DFT results

At the LDA level, the Cu2HgGeSe2Te2 (110) surface in Fmm2, No. 42 (11.9 Å slab) (remark: doubtful: it includes the strain energy of another functional's geometry) shows a surface energy per unit area of 0.8 J/m2. At the PBEsol level, the Au_Pt defect (next to 12 Pt) in Ru2Pt3 in R-3m, No. 166 (on 1 of 21 sublattice sites) shows a density of states within about 0.4 eV of the Fermi energy of 1.035 states/eV per atom.